{"compound": "Pmmn Cu3Sn(001) on F-43m AlP(100), fit 2", "method": "r²SCAN+rVV10", "minimum distance across the interface d_min [Å]": 2.23, "interface dipole [eV]": -1.03}
{"compound": "Yb3Ge5/Si(111)", "method": "r2SCAN", "γ_int [J/m^2]": 0.123}
{"compound": "cubic NaCl(100) covered by hexagonal LaCu2(10-11)", "method": "r²SCAN+rVV10", "remark": "this method failed a lab check: work of separation", "ideal work of separation [J/m^2]": 0.401}
{"compound": "Heusler Co2FeSi(110)/cubic CdF2(110), coincidence cell 2", "method": "r²SCAN+rVV10 with HSE06 band edges", "remark": "this method failed a lab check: a barrier's change between two metals on one substrate", "barrier height Φ_Bn [eV]": 0.925, "barrier height Φ_Bp [eV]": 4.30}